First-principles data

Crystal & Case & Theory & Remark & Shortest edge of the pseudocubic cell [Å] & Middle edge of the pseudocubic cell [Å] & Longest edge of the pseudocubic cell [Å] \\
\hline
antipolar Pbca phase of HfO2 with Sr substituted on 3.12% of the cation sites and 1.56% of the O sites vacant for charge compensation & polar-phase (001) in-plane lattice, ε_∥ = +1%, this phase in its lowest-energy epitaxial orientation, single quasirandom Hf31SrO63 supercell & r2SCAN+rVV10 & not checked against measurements & 4.973 & 5.073 & 5.296 \\
antipolar Pbca phase of ZrO2 with Co substituted on 3.12% of the cation sites and 1.56% of the O sites vacant for charge compensation & fully relaxed, single Zr31CoO63 SQS & r2SCAN+rVV10 & not checked against measurements & 5.029 & 5.093 & 5.253 \\
monoclinic (P21/c) HfO2 with Sn on 12.5% of the cation sites & stress-free, one quasi-random Hf28Sn4O64 cell & HSE06 & not checked against measurements & 5.126 & 5.148 & 5.327 \\
t-Hf0.5Zr0.5O2 (space group P42/nmc) co-doped with 6.25% La and 6.25% Sc on cation sites plus 3.12% compensating V_O per O site & fully relaxed, single Hf14Zr14La2Sc2O62 SQS & HSE06 & not checked against measurements; the tetragonal cell is distorted, and is tetragonal only on average & 5.117 & 5.126 & 5.166 \\